First-principles data

Q: What does r²SCAN give for Li_Ni substitutional defect in amorphous Ni50Ta50 (mean of the per-site values) (remark: not checked against measurements; a learned potential made the glass; some hops end in hardly any well; only 2 sites gave a value; sites were chosen for an easy hop of the host's atom)?
A: The energy barrier for hopping into an adjacent Ni vacancy is 1.13 eV.